{"formula": "ZnWN2", "sg": "P6_3/mmc, no. 194", "xc": "MN12-SX", "calculated electronic band gap [eV]": 0.96}
{"formula": "K4HClBr2", "sg": "P2/m, no. 10", "case": "(001) in-plane biaxial strain of +2.25%", "xc": "M06-SX", "calculated electronic band gap [eV]": 4.91}
{"formula": "Fe4PtNi", "sg": "Cmmm, no. 65", "xc": "HSE06", "calculated electronic band gap [eV]": 0.00}
{"formula": "LuB2C2", "sg": "P4/mbm, no. 127", "experiment": "LuB2C2 (phase not stated): band gap = 0 eV (a metal, no gap)", "xc": "PBEsol", "calculated electronic band gap [eV]": 0.00}
{"formula": "ScZrAl4", "sg": "F-43m, no. 216", "xc": "HSE06", "calculated electronic band gap [eV]": 0.00}
{"formula": "InGaS2", "sg": "P21/m", "xc": "r2SCAN+SOC", "calculated electronic band gap [eV]": 1.17}
{"formula": "CsMnSe2", "sg": "I-4m2, no. 119", "xc": "PBEsol+DMFT", "calculated electronic band gap [eV]": 0.00}
{"formula": "antiperovskite Li3TeH", "xc": "HSE06", "calculated electronic band gap [eV]": 3.62}